DFT results

Q: What does RPBE give for Ni on Si's site in RhSi (Pnma) (remark: it's magnetic in only some functionals)?
A: The local magnetic moment of the Ni defect atom, positive when parallel to the cell's total moment is 0.65 Bohr magnetons.

Q: What does GGA-PBEsol give for Ni at the Al position in AlIr (No. 221) (remark: it's magnetic in only some functionals)?
A: The local magnetic moment of the Ni defect atom, positive when parallel to the cell's total moment is 0.00 Bohr magnetons.